Crystal	System	Functional	Remark	Transition barrier between opposite polarization states [meV per 4-atom cell]
monolayer SnSiSSe in the SnS structure (Si, S above, Sn, Se below)	uniform polarization reversal at fixed lattice	r2SCAN meta-GGA	not checked against measurements; the gap closes away from the polar form, so it's sensitive to the k-mesh	1001.85